Computed values

CaBi2O4 (space group C2/m) by the RPA on a reaction (on r²SCAN's orbitals, with some energies from r²SCAN+rVV10) (remark: from its rivals) => average discharge voltage to a 1.5 V cutoff vs. Li metal (RPA) 1.95 V
PbF4 (space group I4/mmm), reaction: cathode_Li by the RPA on a reaction (on r²SCAN's orbitals, with some energies from r²SCAN) (remark: from its rivals) => average discharge voltage to a 1.5 V cutoff vs. Li metal (RPA) 3.96 V
SnP2O7 (space group R-3, rhombohedral), reaction: cathode_Li by the RPA on a reaction (on r²SCAN's orbitals, with some energies from r²SCAN) (remark: from its rivals) => average discharge voltage to a 1.5 V cutoff vs. Li metal (RPA) 2.75 V